orthorhombic Ba2SiO4 in Pnma, (101) surface
functional: r2SCAN
H2O adsorption energy using the regularized-restored SCAN (r²SCAN) functional: -1.04 eV

Ni5O8 in R-3m, (01-15) surface
functional: r2SCAN
H2O adsorption energy using the regularized-restored SCAN (r²SCAN) functional: -1.06 eV
NH3 adsorption energy using the regularized-restored SCAN (r²SCAN) functional: -1.37 eV
r2SCAN adsorption energy difference (H2O minus NH3): 0.305 eV

Cu3Ge in P63/mmc, (10-10) surface
functional: r2SCAN
H2O adsorption energy using the regularized-restored SCAN (r²SCAN) functional: -0.34 eV
NH3 adsorption energy using the regularized-restored SCAN (r²SCAN) functional: -0.62 eV
r2SCAN adsorption energy difference (H2O minus NH3): 0.276 eV

Ni2B in I4/mcm, tetragonal, (211) facet
functional: r2SCAN
H2O adsorption energy using the regularized-restored SCAN (r²SCAN) functional: -0.69 eV
NH3 adsorption energy using the regularized-restored SCAN (r²SCAN) functional: -1.17 eV
r2SCAN adsorption energy difference (H2O minus NH3): 0.484 eV

AlAg8 in I4/mmm, tetragonal, (301) facet
functional: r2SCAN
H2O adsorption energy using the regularized-restored SCAN (r²SCAN) functional: -0.34 eV
NH3 adsorption energy using the regularized-restored SCAN (r²SCAN) functional: -0.65 eV
r2SCAN adsorption energy difference (H2O minus NH3): 0.306 eV

B2 NiSi in Pm-3m
functional: r2SCAN
H2O adsorption energy using the regularized-restored SCAN (r²SCAN) functional: -0.19 eV

Ir2CaSi in I41/amd, tetragonal, (001) facet
functional: r2SCAN
H2O adsorption energy using the regularized-restored SCAN (r²SCAN) functional: -0.74 eV
NH3 adsorption energy using the regularized-restored SCAN (r²SCAN) functional: -1.14 eV
r2SCAN adsorption energy difference (H2O minus NH3): 0.404 eV

Sn2Mo in P6222, hexagonal, (0001) facet, slab: large
functional: r2SCAN
H2O adsorption energy using the regularized-restored SCAN (r²SCAN) functional: -0.29 eV
NH3 adsorption energy using the regularized-restored SCAN (r²SCAN) functional: -0.51 eV
r2SCAN adsorption energy difference (H2O minus NH3): 0.225 eV

AlW2B2 in Cmmm, orthorhombic, (010) facet, slab: large
functional: r2SCAN
H2O adsorption energy using the regularized-restored SCAN (r²SCAN) functional: -0.69 eV

Cu2ScSi2 in I4/mmm, tetragonal
functional: r2SCAN
H2O adsorption energy using the regularized-restored SCAN (r²SCAN) functional: -0.78 eV
NH3 adsorption energy using the regularized-restored SCAN (r²SCAN) functional: -1.04 eV
r2SCAN adsorption energy difference (H2O minus NH3): 0.255 eV

BaCu3Sb2 in C2/m, (001) surface
functional: r2SCAN
H2O adsorption energy using the regularized-restored SCAN (r²SCAN) functional: -0.79 eV
NH3 adsorption energy using the regularized-restored SCAN (r²SCAN) functional: -0.71 eV
r2SCAN adsorption energy difference (H2O minus NH3): -0.082 eV

CdAgHf2 in P4mm, tetragonal, (001) facet
functional: r2SCAN
H2O adsorption energy using the regularized-restored SCAN (r²SCAN) functional: -0.31 eV
NH3 adsorption energy using the regularized-restored SCAN (r²SCAN) functional: -0.45 eV
r2SCAN adsorption energy difference (H2O minus NH3): 0.136 eV

TaYC2 in R-3m, rhombohedral, (10-14) facet
functional: r2SCAN
H2O adsorption energy using the regularized-restored SCAN (r²SCAN) functional: -0.79 eV

C15 YIr2 in Fd-3m
functional: r2SCAN
remark: −1.16 eV and −1.04 eV on other faces
H2O adsorption energy using the regularized-restored SCAN (r²SCAN) functional: -1.24 eV

Hf2YN3 in P-3m1, trigonal, (10-12) facet
functional: r2SCAN
H2O adsorption energy using the regularized-restored SCAN (r²SCAN) functional: -0.68 eV

SnIr7 in Fm-3m, cubic, (111) facet
functional: r2SCAN
H2O adsorption energy using the regularized-restored SCAN (r²SCAN) functional: -0.47 eV
NH3 adsorption energy using the regularized-restored SCAN (r²SCAN) functional: -1.15 eV
r2SCAN adsorption energy difference (H2O minus NH3): 0.681 eV

Sn2CuSr in Cmcm, orthorhombic
functional: r2SCAN
H2O adsorption energy using the regularized-restored SCAN (r²SCAN) functional: -0.85 eV
NH3 adsorption energy using the regularized-restored SCAN (r²SCAN) functional: -0.78 eV
r2SCAN adsorption energy difference (H2O minus NH3): -0.067 eV

InVRu2 in P4/mmm, tetragonal, (001) facet
functional: r2SCAN
H2O adsorption energy using the regularized-restored SCAN (r²SCAN) functional: -0.29 eV
NH3 adsorption energy using the regularized-restored SCAN (r²SCAN) functional: -0.36 eV
r2SCAN adsorption energy difference (H2O minus NH3): 0.076 eV

Zn6Ag5La3 in Immm, orthorhombic, (001) facet, slab: large
functional: r2SCAN
H2O adsorption energy using the regularized-restored SCAN (r²SCAN) functional: -0.84 eV
NH3 adsorption energy using the regularized-restored SCAN (r²SCAN) functional: -0.88 eV
r2SCAN adsorption energy difference (H2O minus NH3): 0.041 eV

Mo3TiB4 in Amm2, orthorhombic
functional: r2SCAN
H2O adsorption energy using the regularized-restored SCAN (r²SCAN) functional: -1.12 eV
NH3 adsorption energy using the regularized-restored SCAN (r²SCAN) functional: -1.22 eV

full-Heusler GaTiCo2, (110) facet
functional: r2SCAN
H2O adsorption energy using the regularized-restored SCAN (r²SCAN) functional: -0.87 eV
NH3 adsorption energy using the regularized-restored SCAN (r²SCAN) functional: -1.14 eV
r2SCAN adsorption energy difference (H2O minus NH3): 0.27 eV

AlZnSbTe in R3m, rhombohedral, (11-20) facet
functional: r2SCAN
H2O adsorption energy using the regularized-restored SCAN (r²SCAN) functional: -1.10 eV

MnCo5 in Cmmm, (131) surface
functional: r2SCAN
H2O adsorption energy using the regularized-restored SCAN (r²SCAN) functional: -0.65 eV

PbCu2Tm2 in Cmmm, orthorhombic
functional: r2SCAN
H2O adsorption energy using the regularized-restored SCAN (r²SCAN) functional: -0.98 eV
NH3 adsorption energy using the regularized-restored SCAN (r²SCAN) functional: -1.01 eV
r2SCAN adsorption energy difference (H2O minus NH3): 0.026 eV

Ir8Ru in I4/mmm, tetragonal, (301) facet
functional: r2SCAN
H2O adsorption energy using the regularized-restored SCAN (r²SCAN) functional: -0.67 eV
NH3 adsorption energy using the regularized-restored SCAN (r²SCAN) functional: -1.23 eV
r2SCAN adsorption energy difference (H2O minus NH3): 0.563 eV

Ag2Cu3 in P4/nmm, tetragonal, (001) facet
functional: r2SCAN
H2O adsorption energy using the regularized-restored SCAN (r²SCAN) functional: -0.26 eV
NH3 adsorption energy using the regularized-restored SCAN (r²SCAN) functional: -0.38 eV
r2SCAN adsorption energy difference (H2O minus NH3): 0.124 eV

NiAuBi2 in P-3m1, (11-20) surface, slab: large
functional: r2SCAN
H2O adsorption energy using the regularized-restored SCAN (r²SCAN) functional: -0.29 eV
NH3 adsorption energy using the regularized-restored SCAN (r²SCAN) functional: -0.66 eV
r2SCAN adsorption energy difference (H2O minus NH3): 0.37 eV

TiTa3Co2 in Fmm2
functional: r2SCAN
H2O adsorption energy using the regularized-restored SCAN (r²SCAN) functional: -1.12 eV
NH3 adsorption energy using the regularized-restored SCAN (r²SCAN) functional: -1.45 eV
r2SCAN adsorption energy difference (H2O minus NH3): 0.337 eV

AgCu8 in I4/mmm, tetragonal, (001) facet
functional: r2SCAN
H2O adsorption energy using the regularized-restored SCAN (r²SCAN) functional: -0.39 eV
NH3 adsorption energy using the regularized-restored SCAN (r²SCAN) functional: -0.70 eV
r2SCAN adsorption energy difference (H2O minus NH3): 0.318 eV

Ni4Co4Fe in I4/mmm, tetragonal, (301) facet, slab: large
functional: r2SCAN
H2O adsorption energy using the regularized-restored SCAN (r²SCAN) functional: -0.54 eV
NH3 adsorption energy using the regularized-restored SCAN (r²SCAN) functional: -0.87 eV
r2SCAN adsorption energy difference (H2O minus NH3): 0.33 eV

RuNi3Sc4 in Im-3m, cubic, (110) facet, slab: large
functional: r2SCAN
H2O adsorption energy using the regularized-restored SCAN (r²SCAN) functional: -0.94 eV
NH3 adsorption energy using the regularized-restored SCAN (r²SCAN) functional: -0.98 eV
r2SCAN adsorption energy difference (H2O minus NH3): 0.038 eV

Rh3Sm in Pm-3m, cubic, (111) facet, slab: large
functional: r2SCAN
H2O adsorption energy using the regularized-restored SCAN (r²SCAN) functional: -0.85 eV
NH3 adsorption energy using the regularized-restored SCAN (r²SCAN) functional: -0.91 eV
r2SCAN adsorption energy difference (H2O minus NH3): 0.061 eV